Computed values

SG4 predicts that the (100) surface of ZrNiSi2 in Cmcm (9.2 Å film) has a density of states within about 0.2 eV of the Fermi level of 0.471 states/eV per atom.
HSE gives the (001) surface of PtPd3Ge2 in C2/c (slab thickness = 7.6 Å) a density of states within about 0.2 eV of the Fermi level of 0.294 states/eV per atom.